DFT results

Compound	Space group	Case	Functional	Result
BiSbSe3	Pnma	-3% uniaxial strain along [010]	PBE+D3(BJ)	maximum first-shell Sb–neighbour separation r_max 3.043 Å; average transverse strain 0.865 %
Sb2O5	P21/c	at 10 GPa	r²SCAN	maximum first-shell Sb–neighbour separation r_max 2.111 Å; relative volume change -5.585 %
ordered In0.75Ga0.25Sb	Cm, no. 8	under biaxial strain of -1% in the (001) plane	PBE	maximum first-shell Sb–neighbour separation r_max 2.894 Å; out-of-plane strain normal to (001) 0.881 %
In1 Ni2 Sb1	Pmn2_1, no. 31	[010] axis strained uniaxially by -2%	PBEsol	maximum first-shell Sb–neighbour separation r_max 2.616 Å; average transverse strain 0.974 %
marcasite-type OsSb2	-	[100] axis strained uniaxially by -1%	r²SCAN	maximum first-shell Sb–neighbour separation r_max 3.254 Å; average transverse strain 0.301 %
ordered AlP0.5As0.25Sb0.25	Cm, no. 8	[010] axis strained uniaxially by -1.5%	PBE	maximum first-shell Sb–neighbour separation r_max 2.657 Å; average transverse strain 0.359 %
TaSbO5	P2/m	-2.4% biaxial strain in the (001) plane	PBEsol	maximum first-shell Sb–neighbour separation r_max 2.038 Å; out-of-plane strain normal to (001) 1.500 %
In1 Sb1	Immm, no. 71	-	PBEsol	maximum first-shell Sb–neighbour separation r_max 3.202 Å
Bi3 Sb1 Te6	Pm, no. 6	under biaxial strain of +1.5% in the (001) plane	PBE+D3(BJ)	maximum first-shell Sb–neighbour separation r_max 3.225 Å; out-of-plane strain normal to (001) -1.679 %
ordered In0.5Ga0.25Al0.25Sb0.25As0.75	Pmm2, no. 25	[010] axis strained uniaxially by +2%	PBEsol	maximum first-shell Sb–neighbour separation r_max 2.779 Å; average transverse strain -0.547 %
InGa3As2Sb2	Amm2	+4.5% biaxial strain in the (010) plane	r²SCAN	maximum first-shell Sb–neighbour separation r_max 2.816 Å; out-of-plane strain normal to (010) -2.223 %
AgSbPCl	Amm2	at 4.5 GPa	PBE+D3(BJ)	maximum first-shell Sb–neighbour separation r_max 3.015 Å; relative volume change -6.516 %